Calculated properties

a-InGaZnO$_4$ (cooling rate 3 K/ps), O atom (bonded to 2 Ga and 1 Zn at 1.83 to 2.04 Å), defect-free, quenched sample 4
functional: HSE06 on r2SCAN geometries
remark: such values missed their lab check; a learned potential made the glass
quadrupole coupling C_Q of ¹⁷O: 4.74 MHz

amorphous In$_2$O$_3$ (a-In$_2$O$_3$), O atom (bonded to 4 In at 2.12 to 2.25 Å), defect-free, quenched sample 1
functional: r²SCAN
remark: such values missed their lab check; a learned potential made the glass
quadrupole coupling C_Q of ¹⁷O: -2.46 MHz
field-gradient asymmetry η: 0.21

a-InGaZnO (In:Ga:Zn = 10:1:1), O atom (bonded to 3 In; 3.90 Å from the defect) at interstitial H (charge -1; as H on metal; nearest metals In at 1.9 Å, In at 1.9 Å, In at 2.4 Å, Zn at 2.7 Å and In at 3.0 Å)
functional: HSE06 on r2SCAN geometries
remark: such values missed their lab check; a learned potential made the glass; usually not the lowest form at this charge; the sign means little, as η is near 1
quadrupole coupling C_Q of ¹⁷O: 2.81 MHz

amorphous In-Ga-Zn oxide (In:Ga:Zn = 4:1:1), O atom (bonded to 2 In, 1 Ga and 1 Zn; 2.96 Å from the defect) at an O vacancy holding one H (charge +1; as H on metal; the missing O was bonded to 1 In and 2 Ga; nearest metals Ga at 1.8 Å, In at 2.3 Å, Ga at 2.7 Å, In at 3.6 Å and In at 3.6 Å)
functional: r²SCAN
remark: such values missed their lab check; a learned potential made the glass; the sign means little, as η is near 1
quadrupole coupling C_Q of ¹⁷O: 2.25 MHz
field-gradient asymmetry η: 0.99